crystal, symmetry, system, method, remark, E_vac − E_CBM [eV]
ordered GaP0.8Sb0.2(010) surface, Cm, 3.9 Å film, HSE06 hybrid DFT, -, 3.43
In2Al2AsSb3, P3m1, "(11-20) surface, 8.8 Å film", DFT-LDA, -, 3.92
ordered CdSe0.5Te0.5(010) surface, Pmn2_1, 8.9 Å film, DFT (PBEsol), -, 4.14
K2NaNbSe4 (potassium sodium niobium selenide), I-42m, "(100) slab, 8.0 Å film", r2SCAN meta-GGA, "doubtful: the cells may differ in a second way, such as a distortion that only some of them made, so their differences needn't come from the stated change", 3.90
GdO2 (gadolinium oxide), C2/m, "(010) slab, 3.9 Å film", HISS, -, 1.10
MgSn3O4 (magnesium tin oxide), -, "neutral V_Mg defect in a sheet, 32-atom cell", HSE06 hybrid DFT, doubtful, 4.32
Sn5SSe4, C2/m, "(100) surface, 12.1 Å film", HLE16, -, 4.74
gamma-CsPbI3, Pnma, "(010) surface, 9.5 Å film", DFT (PBEsol), -, 2.97
RbNaCdO2 (rubidium sodium cadmium oxide), -, "(001) slab, about 7 Å thick (on the ordered crystal's own axes)", HLE17, -, 2.39
Sr2SbBr, R-3m, "(11-20) surface, 7.1 Å film", HSE06 hybrid DFT, -, 2.88
ordered Ga0.4Al0.6Sb(100) surface, I-4m2, 6.5 Å film, HSE06 hybrid DFT, -, 4.64
Bi2SSe2(010) surface, Pnma, 8.1 Å film, HSE12, -, 3.67
ordered RbAuSe0.5Te0.5(010) surface, Amm2, 10.5 Å film, DFT (PBEsol), "doubtful: the cells may differ in a second way, such as a distortion that only some of them made, so their differences needn't come from the stated change", 2.64
Al2GaPSb2(100) surface, Imm2, 6.3 Å film, N12-SX, -, 4.68
In2ZrCl6 (indium zirconium chloride), C2/m, "(001) slab, 22.9 Å film", HSE06 hybrid DFT, doubtful: the cell may not be fully relaxed, 3.82
BaCaZnP2 (barium calcium zinc phosphide), Cmc2_1, "(100) slab, 8.3 Å film", r2SCAN+rVV10, -, 2.42